crystal, system, theory, substitution energy [eV]
wurtzite-stannite Cu2MgSiSe4, "indium-for-silicon substitution, site fraction 1/4", DFT-r2SCAN, 0.01